{"formula": "indium gallium zinc oxide", "sg": "P2/m", "case": "hafnium replacing indium complexed with the gallium vacancy, with its cations ordered, on the In site with 6 O neighbours at a mean 2.19 Å, net spin 3 μB at charge +3 and 2 μB at charge +2", "xc": "r²SCAN", "remark": "the same atoms are lower as another defect; the spin is unsure; one charge would lose its carrier to a band; one vibration describes it poorly; from an extrapolated curve; such values missed their lab check", "Huang Rhys factor (charge +2, from the geometry of charge +3)": 19}
{"formula": "amorphous In-Ga-Zn oxide (In:Ga:Zn = 5:1:6)", "case": "In atom (neighbours O at 2.08, 2.11, 2.24, 2.26, 2.27 and 2.29 Å; nearest metal In at 3.07 Å; 2.6 Å from the defect) at interstitial H (charge +1; as a hydroxyl; nearest metals In at 2.4 Å, Zn at 2.5 Å, In at 2.6 Å, In at 2.7 Å and In at 3.0 Å)", "xc": "LAK on r2SCAN geometries", "remark": "such values missed their lab check, which had only other elements; a learned potential made the glass", "quadrupole coupling C_Q of ¹¹⁵In [MHz]": -239, "field-gradient asymmetry η": 0.24}
{"formula": "gas-phase dissociation Mn(iPr-amd)2 → Mn(iPr-amd) + iPr-amd", "case": "iPr-amd: N,N'-diisopropylacetamidinato", "xc": "B2GP-PLYP-D3(BJ)//ωB97X-D3(BJ)", "remark": "not checked against measurements", "bond dissociation energy at 0 K [eV]": 4.26}
{"formula": "interstitial H near the interface of nitrided SiO2 on 4H-SiC(11-20)", "case": "3.7 Å into the 4H-SiC from interface 1, bonded to 1 C + 1 Si at charge +1, bonded to 3 Si at charge -1", "xc": "HSE", "remark": "one site in one model; this method missed its lab check", "effective correlation energy U (charge 0) [eV]": -1.23}